First-principles data

ordered Hf0.5Zr0.5In0.5Ga0.5 in P4mm | PBEsol | elastic constant C13 78.04 GPa | elastic constant C33 180.4 GPa | elastic constant C44 83.20 GPa | Drude plasma energy (mean over directions) 4.730 eV | Drude plasma energy (in the basal plane) 5.394 eV | Drude plasma energy (along c) 2.986 eV
Pb3ZnS4 in P4/mmm | HISS | elastic constant C13 17.86 GPa | elastic constant C33 98.84 GPa | elastic constant C44 13.77 GPa | Poisson's ratio (Hill average) 0.282 | longitudinal speed of sound in a polycrystal 3.520 km/s | transverse speed of sound in a polycrystal 1.938 km/s